First-principles data

Within HSE06, Ca2Mg4AsBi3 in P3m1 is found to have a theoretical smallest direct gap of 1.040 eV.

AlC4Ta3 in Cmmm was studied in PBE, where its bulk modulus equals 294 GPa.

AgAu3Cd3Co in P4mm (under uniaxial strain of -1.6% in the [001] direction) was studied in PBE, where its volume equals 18 Å³ per atom.

Within PBE, Al3N2P in P3m1 is found to have a volume of 14 Å³ per atom.

Within revPBE, rocksalt HfN in Fm-3m (remark: doubtful) is found to have a mean Fermi velocity of 11.25 10⁵ m/s.

Ag3Bi2SbSe6 in P-3m1 ([1-100], [0001] shear strain component = +2.4%) was studied in r2SCAN, where its energy relative to the unstrained cell equals 0.928 meV/atom and its shear stress equals 0.510 GPa.

Within PET-OMat-S (machine-learned potential), MoPt4Si6Zr in Pm is found to have a lowest optical phonon at the zone centre (negative if imaginary) of 33.11 cm⁻¹.

AlB5As6 in P-6m2 was studied in PBE+D3(BJ), where its volume equals 19 Å³ per atom.

Cu in Im-3m (pressurized to 9 GPa) was studied in PBE, where its density of states within about 0.2 eV of the Fermi level equals 0.303 states/eV per atom, its mean Fermi velocity equals 10.95 10⁵ m/s and its enthalpy relative to the hcp structure equals 29.50 meV/atom.

Na2O3Ti in C2/c was studied in r2SCAN0, where its theoretical band gap equals 6.1 eV.

Pb5S4Se in I4/mmm was studied in PBE, where its volume equals 28 Å³ per atom.

Within PET-OMat-S (machine-learned potential), LiSiY in P-62m ((0001) biaxial strain, ε = -1.2%) is found to have a volume of 20 Å³ per atom.